DFT results

MS-PBEl gives the (11-20) facet of Pt2PdGe4 (R-3m) (4.0 Å film) a density of states within about 0.2 eV of the Fermi level of 0.598 states/eV per atom.

SevenNet-l3i5 (machine-learned potential) predicts that a sheet of Zr3TiS4Se4 (remark: doubtful: the cell and its end members may not have kept one structure) has an energy of mixing from TiSSe and ZrSSe as such sheets of 16.12 meV/atom.

DFT-HSE06 predicts that the (110) facet of Rb3BAs2 (C2/c) (13.0 Å film) has an ionization potential of 2.98 eV.

DFT-r2SCAN gives the (001) facet of Ni4Au2Sn7 (C2/m) (8.2 Å film) a density of states within about 0.2 eV of the Fermi level of 0.576 states/eV per atom.

SCAN0 gives a tin atom occupying a gallium lattice site (Sn_Ga) in CaGaAlS4 (C2/c) (1 in 6) a calculated gap between filled and empty levels of 1.759 eV, a net spin moment of the cell of 1 μB and a largest spin moment on one atom of 0.209 μB.

DFT-HSE06 predicts that a gold atom occupying a palladium lattice site (Au_Pd) in PdAg5 (Cmmm) (1 in 6) (remark: doubtful) has a density of states within about 0.4 eV of the Fermi level of 0.236 states/eV per atom.

DFT-r2SCAN predicts that an indium atom occupying a titanium lattice site (In_Ti) (site 1 of 6) in Magnéli phase Ti5O9 (1 in 10) has a lattice constant a of 5.627 Å, a lattice constant b of 7.129 Å, a lattice constant c of 8.516 Å, a mean distance from the doped site to its 6 nearest neighbours of 2.147 Å and a change in volume per atom of 2.082 %.

r²SCAN-L predicts that a hafnium atom occupying a titanium lattice site (Hf_Ti) (site 5 of 5) in Ti7VSi8 (Pmmm) (7.14% Hf) has a density of states within about 0.4 eV of the Fermi level of 0.631 states/eV per atom.

DFT-HSE06 predicts that a mercury atom occupying a zinc lattice site (Hg_Zn) (site 1 of 2) in ordered Cd0.2Zn0.8O (I-4m2) (1 in 20) (remark: doubtful: it includes the strain energy of another functional's geometry) has a substitution energy of 3.03 eV.

DFT (LDA) predicts that a neutral strontium vacancy (V_Sr) in Sr2Ir4ZnSn3 (P-4m2) (30-atom cell) has a density of states within about 0.4 eV of the Fermi level of 0.414 states/eV per atom.

DFT-r2SCAN predicts that the (11-20) facet of TiTaW (P3m1) (6.8 Å film) has a density of states within about 0.2 eV of the Fermi level of 1.213 states/eV per atom.

DFT-PBEsol gives a neutral nitrogen vacancy (V_N) (site 8 of 8) in YSc6InN8 (R3m) (48-atom cell, from the pure elements) a defect formation energy of 3.20 eV.